{"formula": "ordered In0.5Ga0.5S", "sg": "P-6m2, hexagonal", "case": "ε_[0001] = -1.2%, uniaxial", "xc": "PBE+D3(BJ)", "strain energy E_s [meV atom⁻¹]": 0.503, "uniaxial stress σ (positive in tension) [GPa]": -0.471}
{"formula": "Y2NiSiS6", "sg": "P4/mmm, tetragonal", "xc": "MACE-MPA-0 (machine-learned potential)", "remark": "without LO-TO splitting", "maximum zone-center phonon frequency (no LO-TO splitting) [1/cm]": 339}
{"formula": "TiWNi3Al3", "sg": "R3m, rhombohedral", "xc": "PBEsol", "mean atomic volume [Å³ per atom]": 13.1}
{"formula": "Bi3SbSe6", "case": "2D sheet", "xc": "PW91", "calculated band gap E_g [eV]": 0.74}
{"formula": "PbCdSe2", "sg": "P4/mmm, tetragonal", "xc": "PET-OMAD-S (machine-learned potential)", "Voigt–Reuss–Hill shear modulus [GPa]": 25.24, "Young's modulus (Voigt–Reuss–Hill average) [GPa]": 65.80, "stiffness matrix element C11 [GPa]": 89.03, "stiffness matrix element C12 [GPa]": 56.47, "stiffness matrix element C13 [GPa]": 22.59, "stiffness matrix element C33 [GPa]": 121.0}
{"formula": "TiCrAlC", "sg": "P3m1, trigonal", "case": "pressure: 2 GPa", "xc": "r2SCAN", "N(E) within ~0.4 eV of E_F [states/eV per atom]": 0.589}
{"formula": "AuTlMn3O8", "sg": "Cm", "xc": "PBE", "remark": "doubtful: it includes the strain energy of another functional's geometry", "heat of formation [eV atom⁻¹]": -1.19}
{"formula": "Nb2CoAlS2", "sg": "Pm, monoclinic", "xc": "SCAN", "remark": "doubtful: it includes the strain energy of another functional's geometry", "heat of formation [eV atom⁻¹]": -0.69}
{"formula": "PbLaTi2O6", "sg": "R32, rhombohedral", "xc": "PET-OMat-S (machine-learned potential)", "compression modulus [GPa]": 174}
{"formula": "Mg4MnRh", "sg": "P6_222, hexagonal", "xc": "PBE", "mean atomic volume [Å³ per atom]": 19.2}
{"formula": "Pt2CuAl6", "sg": "I4/mmm, tetragonal", "case": "biaxial ε_∥ = +0.75%, (001) plane", "xc": "PBE", "lowest zone-centre optic mode frequency (negative when imaginary) [1/cm]": 83.43}
{"formula": "TiSiO4", "sg": "C2", "case": "+2% biaxial strain in the (001) plane, other dimensions held", "xc": "PBEsol", "remark": "doubtful", "hole effective mass (harmonic mean over directions) [m_0]": 1.769, "strain energy E_s [meV atom⁻¹]": 12.80}